glassy 25.8Ga2O3-42.8SnO2-31.4ZnO (mol%) by r²SCAN+rVV10 (remark: a learned potential made the glass) => density ρ 5.943 g/cm³, Young modulus 126 GPa, ⟨CN_cation⟩ 5.04, mean bond length 1.986 angstrom, energy of formation -1.83 eV atom⁻¹
amorphous Al74La26 oxynitride with 37% N by r²SCAN+rVV10 (remark: a learned potential made the glass) => density ρ 4.310 g/cm³, Young modulus 134 GPa, ⟨CN_cation⟩ 4.83, mean bond length 2.097 angstrom, energy of formation -2.60 eV atom⁻¹
glassy 54SiO2-25.5B2O3-20.4Al2O3 (mol%) by r²SCAN+rVV10 (remark: a learned potential made the glass) => density ρ 2.225 g/cm³, Young modulus 53.2 GPa, ⟨CN_cation⟩ 3.70, mean bond length 1.599 angstrom, energy of formation -2.85 eV atom⁻¹
glassy 61SnO2·22In2O3·17.1ZnO by DFT-r2SCAN (remark: a learned potential made the glass) => total dielectric constant (electronic + ionic) 15.8
glassy 61Ta2O5-29.5La2O3-9.5HfO2 (mol%) by DFT-r2SCAN (remark: a learned potential made the glass) => total dielectric constant (electronic + ionic) 21.0
glassy Ge44Si14Te24Se18 by r²SCAN with HSE06's shift (remark: a learned potential made the glass) => refractive index n at λ = 1550 nm 4.023
glassy 75SiO2-16.2B2O3-8.8Al2O3 (mol%) by r²SCAN with HSE06's shift (remark: a learned potential made the glass) => calculated Tauc optical gap 7.55 eV, refractive index n at λ = 633 nm 1.472
glassy Al0.82Si0.18O1.06N0.353 by DFT-r2SCAN (remark: a learned potential made the glass) => total dielectric constant (electronic + ionic) 8.55
glassy Ge33Se53Te14 by r²SCAN+rVV10 (remark: a learned potential made the glass) => density ρ 4.499 g/cm³, Young modulus 17.7 GPa, CN_avg 2.65, mean bond length 2.434 angstrom, energy of formation -0.152 eV atom⁻¹
glassy Si0.63Y0.37O1.388N0.284 by r²SCAN with HSE06's shift (remark: a learned potential made the glass) => calculated Tauc optical gap 5.33 eV, refractive index n at λ = 633 nm 1.776
glassy 21.4Al2O3-41.3HfO2-19Ta2O5-18.3Nb2O5 (mol%) by DFT-r2SCAN (remark: a learned potential made the glass) => total dielectric constant (electronic + ionic) 14.7
glassy Si36C16N22H26 (density 2.189 g/cm³) by r²SCAN with HSE06's shift (remark: a learned potential made the glass; this method failed a lab check: refractive index) => refractive index n at λ = 633 nm 2.060
amorphous As24Sb23Si11.5Te41.5 by r²SCAN+D3 (remark: a learned potential made the glass) => calculated band gap (tail states excluded) 1.04 eV
glassy 70.5ZnO-25.9SnO2-3.6Ga2O3 (mol%) by DFT-r2SCAN (remark: a learned potential made the glass) => total dielectric constant (electronic + ionic) 13.3
glassy 74.2HfO2-25.8Sc2O3 (mol%) by r²SCAN+rVV10 (remark: a learned potential made the glass) => density ρ 7.445 g/cm³, Young modulus 147 GPa, ⟨CN_cation⟩ 6.29, mean bond length 2.112 angstrom, energy of formation -3.76 eV atom⁻¹
glassy 42.9Ta2O5-57.1SrO (mol%) by r²SCAN+rVV10 (remark: a learned potential made the glass) => density ρ 6.647 g/cm³, Young modulus 68.6 GPa, ⟨CN_cation⟩ 6.23, mean bond length 2.248 angstrom, energy of formation -3.20 eV atom⁻¹
glassy Si0.88Ba0.12O1.02N0.574 by r²SCAN+rVV10 (remark: a learned potential made the glass) => density ρ 3.028 g/cm³, Young modulus 95.8 GPa, ⟨CN_cation⟩ 4.43, mean bond length 1.937 angstrom, energy of formation -2.26 eV atom⁻¹
glassy Al0.59Si0.41O0.817N0.592 by r²SCAN+rVV10 (remark: a learned potential made the glass) => density ρ 3.003 g/cm³, Young modulus 180 GPa, ⟨CN_cation⟩ 4.22, mean bond length 1.787 angstrom, energy of formation -2.25 eV atom⁻¹
glassy 58.1MgO-16.3Al2O3-25.6SiO2 (mol%) by DFT-r2SCAN (remark: a learned potential made the glass) => calculated electronic band gap taking tail states into account 4.00 eV
glassy Si24As23Ge18Se35 by r²SCAN with HSE06's shift (remark: a learned potential made the glass; this method failed a lab check: Tauc gap, between like materials) => calculated Tauc optical gap 1.13 eV
glassy Si45Sb22Te33 by r²SCAN+rVV10 (remark: a learned potential made the glass) => density ρ 4.531 g/cm³, Young modulus 34.0 GPa, CN_avg 3.18, mean bond length 2.572 angstrom, energy of formation 0.108 eV atom⁻¹
amorphous In47Sn21Zn20Al12 oxide by DFT-r2SCAN (remark: a learned potential made the glass) => total dielectric constant (electronic + ionic) 14.9
glassy Ge40As20P9Te31 by r²SCAN+rVV10 (remark: a learned potential made the glass) => density ρ 5.153 g/cm³, Young modulus 33.1 GPa, CN_avg 3.09, mean bond length 2.572 angstrom, energy of formation 0.0926 eV atom⁻¹
glassy 74.2SiO2-14.5B2O3-11.3La2O3 (mol%) by r²SCAN with HSE06's shift (remark: a learned potential made the glass) => refractive index n at λ = 633 nm 1.583